Compound; Symmetry; System; Functional; Remark; Result
PdNiGeSi; Pmm2; at 1.5 GPa; optB86b-vdW; -; "average DOS within approximately ±0.2 eV of the Fermi level 0.304 states/eV per atom; mean magnitude of the group velocity on the Fermi surface 6.277 10⁵ m/s"
TbAl4; Imma; -3% biaxial strain in the (001) plane; r2SCAN+D3(BJ); -; "average DOS within approximately ±0.2 eV of the Fermi level 0.556 states/eV per atom; spin polarization near the Fermi level -56.05 %; largest single-site spin moment (m_max) 6.060 μB"
CuCdS2; C2/m, monoclinic; -; WC; -; "average DOS within approximately ±0.2 eV of the Fermi level 0.350 states/eV per atom; mean magnitude of the group velocity on the Fermi surface 5.135 10⁵ m/s"
GeSi3C4; Pmm2, orthorhombic; biaxial ε∥ = -1%, (001) plane; rev-vdW-DF2; -; "average DOS within approximately ±0.2 eV of the Fermi level 0.188 states/eV per atom; ΔE vs. the undeformed cell 2.745 meV atom⁻¹; direction-averaged in-plane stress σip (positive for tension) -3.849 GPa"
NbV2Si6; C222, orthorhombic; P = 6 GPa; TPSS; -; average DOS within approximately ±0.2 eV of the Fermi level 0.472 states/eV per atom
Pt3Cu; Pmmm, orthorhombic; -; LDA; -; "average DOS within approximately ±0.2 eV of the Fermi level 1.319 states/eV per atom; mean magnitude of the group velocity on the Fermi surface 2.766 10⁵ m/s"
Sn3Ge2C; P3m1, trigonal; -; PBE; -; average DOS within approximately ±0.2 eV of the Fermi level 0.310 states/eV per atom
SnCdS2; P4/mmm, tetragonal; -; PBEsol; -; "average DOS within approximately ±0.2 eV of the Fermi level 0.178 states/eV per atom; mean magnitude of the group velocity on the Fermi surface 7.411 10⁵ m/s; Voigt–Reuss–Hill shear modulus 30.90 GPa; isotropic Young's modulus in the Voigt–Reuss–Hill (VRH) scheme 80.85 GPa; c11 108.4 GPa; c12 69.99 GPa"
Na3As-type trirubidium arsenide; P6_3/mmc, hexagonal; biaxial ε∥ = -2%, (0001) plane; PBE+D4; doubtful; average DOS within approximately ±0.2 eV of the Fermi level 0.085 states/eV per atom
Ni2InBi; Pmn2_1, orthorhombic; uniaxial [010] strain of +3.6%, laterally clamped; PBEsol; -; "average DOS within approximately ±0.2 eV of the Fermi level 0.641 states/eV per atom; ΔE vs. the undeformed cell 8.048 meV atom⁻¹; uniaxial stress (+ tensile, − compressive) 4.159 GPa"
LaRhAs; I4_1md, tetragonal; [110] axis strained uniaxially by +1.5%; r2SCAN; -; "average DOS within approximately ±0.2 eV of the Fermi level 0.523 states/eV per atom; ΔE vs. the undeformed cell 1.369 meV atom⁻¹; uniaxial stress (+ tensile, − compressive) 1.337 GPa"
GeNb3C3Sn; Pmm2, orthorhombic; -; rSCAN; -; average DOS within approximately ±0.2 eV of the Fermi level 0.375 states/eV per atom